* Tl2HgSnSe4 (space group I-42m, tetragonal), conduction-band electrons: HSE06 + SOC thermoelectric power at 600 K and a carrier density of 1e+18 cm⁻³ -549 uV/K, thermoelectric power at 600 K and a carrier density of 1e+19 cm⁻³ -354 uV/K, thermoelectric power at 600 K and a carrier density of 1e+20 cm⁻³ -189 uV/K, thermoelectric power at 600 K and a carrier density of 1e+21 cm⁻³ -60 uV/K